{"compound": "Ni-Cu-Al compound Ni9CuAl2", "space_group": "P4/mmm, #123", "method": "r2SCAN", "worst-axis ρ0λ [×10⁻¹⁶ Ω m²]": 15.9, "transport spin polarization Pt [%]": 43}
{"compound": "Cr-Pd-Zn compound Cr2Pd9Zn", "space_group": "P4/mmm, #123", "method": "r2SCAN", "worst-axis ρ0λ [×10⁻¹⁶ Ω m²]": 15.5}
{"compound": "titanium niobium tin carbide (TiNbSnC)", "space_group": "P-3m1, #164", "method": "r2SCAN", "worst-axis ρ0λ [×10⁻¹⁶ Ω m²]": 44.6}
{"compound": "rhodium palladium germanide (Rh4Pd5Ge4)", "space_group": "I4/m, #87", "method": "r2SCAN", "worst-axis ρ0λ [×10⁻¹⁶ Ω m²]": 20.1}
{"compound": "La-In-Sn compound LaIn6Sn", "space_group": "Cmmm, #65", "method": "r2SCAN", "worst-axis ρ0λ [×10⁻¹⁶ Ω m²]": 13.8}
{"compound": "Sr-Mg-Zn compound Sr3Mg2Zn4", "space_group": "C2/m, #12", "method": "r2SCAN", "worst-axis ρ0λ [×10⁻¹⁶ Ω m²]": 35.1}
{"compound": "La-Ni-Zn compound La5NiZn4", "space_group": "P4/mmm, #123", "method": "r2SCAN", "worst-axis ρ0λ [×10⁻¹⁶ Ω m²]": 20.5}
{"compound": "bismuth copper sulfide (BiCu6S6)", "space_group": "Cm, #8", "method": "r2SCAN", "worst-axis ρ0λ [×10⁻¹⁶ Ω m²]": 64.9}
{"compound": "strontium rhodium silicide (SrRh4Si3)", "space_group": "P4/mmm, #123", "method": "r2SCAN", "worst-axis ρ0λ [×10⁻¹⁶ Ω m²]": 17.0}
{"compound": "Ni-Pt-Ag compound NiPt5Ag2", "space_group": "I4/mmm, #139", "method": "r2SCAN", "worst-axis ρ0λ [×10⁻¹⁶ Ω m²]": 23.2, "transport spin polarization Pt [%]": 8}
{"compound": "Ba2AuGe3", "space_group": "Fmmm", "method": "r2SCAN", "worst-axis ρ0λ [×10⁻¹⁶ Ω m²]": 165}
{"compound": "Sr5Cu2In", "space_group": "I4/mcm", "method": "r2SCAN", "worst-axis ρ0λ [×10⁻¹⁶ Ω m²]": 39.3}
{"compound": "chromium molybdenum sulfide (CrMo2S4)", "space_group": "C2/c, #15", "method": "r2SCAN", "worst-axis ρ0λ [×10⁻¹⁶ Ω m²]": 445}
{"compound": "Ca-Pd-Zn compound Ca4Pd3Zn", "space_group": "I4/mcm, #140", "method": "r2SCAN", "worst-axis ρ0λ [×10⁻¹⁶ Ω m²]": 27.8}
{"compound": "Ba-Mg-Ag-Zn compound BaMg4Ag2Zn", "space_group": "R-3m, #166", "method": "r2SCAN", "worst-axis ρ0λ [×10⁻¹⁶ Ω m²]": 209}
{"compound": "Ba-La-Mg compound BaLaMg6", "space_group": "Amm2, #38", "method": "r2SCAN", "worst-axis ρ0λ [×10⁻¹⁶ Ω m²]": 28.9}
{"compound": "barium zinc silicide (Ba2ZnSi2)", "space_group": "C2/m, #12", "method": "r2SCAN", "worst-axis ρ0λ [×10⁻¹⁶ Ω m²]": 81.4, "transport spin polarization Pt [%]": 5}
{"compound": "nickel vanadium telluride (NiV2Te6)", "space_group": "C2/m, #12", "method": "r2SCAN+rVV10", "worst-axis ρ0λ [×10⁻¹⁶ Ω m²]": 188}
{"compound": "V6Mo2Mn", "space_group": "C2/m", "method": "r2SCAN", "worst-axis ρ0λ [×10⁻¹⁶ Ω m²]": 12.8}
{"compound": "iridium platinum boride (IrPt3B2)", "space_group": "C2/m, #12", "method": "r2SCAN", "worst-axis ρ0λ [×10⁻¹⁶ Ω m²]": 14.6}
{"compound": "Sc-Ir-Al compound Sc4Ir3Al16", "space_group": "P4/mmm, #123", "method": "r2SCAN", "worst-axis ρ0λ [×10⁻¹⁶ Ω m²]": 54.2}
{"compound": "YMgInAl", "space_group": "Pmmm", "method": "r2SCAN", "worst-axis ρ0λ [×10⁻¹⁶ Ω m²]": 18.0}
{"compound": "divanadium trisulfide", "space_group": "P-1, #2", "method": "r2SCAN", "worst-axis ρ0λ [×10⁻¹⁶ Ω m²]": 456}
{"compound": "Ba2Pt5Si4", "space_group": "C2/m", "method": "r2SCAN", "worst-axis ρ0λ [×10⁻¹⁶ Ω m²]": 23.1}